With GGA-PBE, we obtain for MgP2Cr2O10 (space group No. 1) (in the MgP2Mo2O10 lattice) a calculated bandgap of 0.43 eV. Calculations on SiO2 (space group No. 182) (under an applied pressure of 6 GPa) with PBEsol+D3(BJ) yield a calculated bandgap of 5.82 eV. In the lab, SiO2 (quartz, P3121) at ambient pressure shows a band gap of 9.0 eV (approximate). Calculations on cubic Ti2C (+0.8% isotropic strain within the (110) plane) with LDA yield a calculated bandgap of 0.00 eV. With TPSS, we obtain for MoIrCoNi (space group No. 47) (in the NbIrCoNi lattice) a calculated bandgap of 0.00 eV.